Computed values

crystal; space group; case; theory; result
WMo₂S₆; -; isolated sheet, isotropic in-plane strain of +3.6%; PBE; "average distance from each atom to its closest neighbor 2.439 Å; vertical distance between the top and bottom atoms 3.057 Å; shortest bond length from S to its first coordination sphere 2.438 Å; maximum first-shell S–neighbour separation r_max 2.445 Å"
YVSe₂Te₂; P6̄m2; lattice parameters set to ScVSe₂Te₂ values; PBE+D3(BJ); "average distance from each atom to its closest neighbor 2.742 Å; average of the 6 shortest interatomic distances from the Y site 2.787 Å"
PdRuSi; P6̄2m; lattice parameters set to PdNiSi values; PBEsol; "average distance from each atom to its closest neighbor 2.345 Å; average of the 4 shortest interatomic distances from the Ru site 2.314 Å"
Ge2SbGaTe5; P3m1; +1.6% biaxial strain in the (0001) plane, other dimensions held; rev-vdW-DF2; "average distance from each atom to its closest neighbor 2.950 Å; shortest bond length from Ge to its first coordination sphere 2.955 Å; maximum first-shell Ge–neighbour separation r_max 3.034 Å"
In3GaTe4; P3m1; on the lattice of In3GaSe4; PBE+D3(BJ); "average distance from each atom to its closest neighbor 2.663 Å; average of the 3 shortest interatomic distances from the Te site 2.725 Å"
PX-phase lead titanate; -; under biaxial strain of +2% in the (110) plane, other dimensions fixed; PBEsol; "average distance from each atom to its closest neighbor 1.923 Å; shortest bond length from Pb to its first coordination sphere 2.228 Å; maximum first-shell Pb–neighbour separation r_max 2.617 Å"
MoW3S2Se6; -; sheet, +1% biaxial strain in its plane; PBEsol; "average distance from each atom to its closest neighbor 2.465 Å; vertical distance between the top and bottom atoms 3.371 Å; shortest bond length from S to its first coordination sphere 2.403 Å; maximum first-shell S–neighbour separation r_max 2.411 Å"
NiAgIn; P3m1; lattice parameters set to NiCuIn values; PBEsol; "average distance from each atom to its closest neighbor 2.486 Å; average of the 14 shortest interatomic distances from the Ag site 2.853 Å"
Ga₄PAs₂Sb; Amm2; lattice parameters set to Al₄PAs₂Sb values; PBE; "average distance from each atom to its closest neighbor 2.459 Å; average of the 4 shortest interatomic distances from the Ga site 2.512 Å"
YHfCo₁₁; Imm2; strained +1.12% in shear between [001] and [010]; PBEsol; "average distance from each atom to its closest neighbor 2.376 Å; shortest bond length from Y to its first coordination sphere 2.744 Å; maximum first-shell Y–neighbour separation r_max 3.234 Å"
Ba2SbNbS6; P-3m1; on the lattice of Ba2SbNbSe6; PBEsol; "average distance from each atom to its closest neighbor 2.649 Å; average of the 2 shortest interatomic distances from the S site 2.589 Å"
AuCdSn2; P-6m2; +2.4% uniaxial strain along [11-20], other dimensions held; PBE; "average distance from each atom to its closest neighbor 2.903 Å; shortest bond length from Sn to its first coordination sphere 2.889 Å; maximum first-shell Sn–neighbour separation r_max 3.164 Å"